First-principles data

According to PBEsol at r2SCAN's lattice, the Mg-S pair (MgSi–SC) in 4H-carborundum (4H polytype, charge +1, C3v symmetry) has a Mg–C separation averaged over 3 neighbours of the defect's magnesium atom (96-site supercell, single-k-point sampling) of 2.039 Å.